ScIr3B (space group Pm-3m, no. 221) was studied in r²SCAN, where its volumetric mass density equals 15.05 g cm⁻³, its atomisation energy per atom equals 7.02 eV per atom and its electronic density of states at the Fermi level N(EF) equals 0.42 per eV per atom.